Computed values

Task: estimate the MS0 result for BaSr$_{2}$CaS$_{4}$ [#65] (-3% biaxial strain in the (001) plane).
Answer: V/N 26.9 Å³/atom

Q: What does DFT (PBEsol) give for SrAg2Al2 [P4/nmm]?
A: The V/N is 21.4 Å³/atom.